DFT (r2SCAN) predicts that La2TiAu4O2 (#2) (remark: the magnetic order is undecided) has a magnetic moment of 0.06 μB/atom.
r²SCAN+U predicts that a (11-26) slab of InCr2W2O3F9 (#155) (remark: may be polar) has a surface energy of 1.07 J/m2.
DFT (r2SCAN) predicts that CoPt3 (#187) has a shear modulus of 65 GPa and a Young's modulus of 179 GPa.
DFT (r2SCAN) predicts that Ta2CN (#141) has a volume of 10.9 Å³/atom.
DFT (r2SCAN) gives AgZn5C3 (Pmc21) a volume of 13.2 Å³/atom.
DFT (r2SCAN) gives RbAu (P-43n) a density of 6.45 g/cm³, an energy above competing phases of 13 meV/atom and a cohesive energy of 2.39 eV/atom. Measurements on RbAu (CsCl type, Pm-3m) find a density of 6.78 g/cm³.
r²SCAN+rVV10 gives ScCrTaO7 (#46) a volume of 13.8 Å³/atom.
r²SCAN+rVV10 predicts that TiP3N6 (P21/c) has a formation energy of -0.74 eV/atom.
DFT (r2SCAN) predicts that Zr4TaNbN6 (#189) has a bulk modulus of 239 GPa.
DFT (r2SCAN) predicts that a (210) slab of gamma′-tetrairon mononitride (#221) has a surface energy of 2.03 J/m2.
linear response in r²SCAN predicts that Ni2RhIn3 (Cmmm) has an electron-phonon coupling λ in r2SCAN of 0.26.
r²SCAN+U gives orthorhombic lithium iron dioxide (#59) a volume of 9.1 Å³/atom.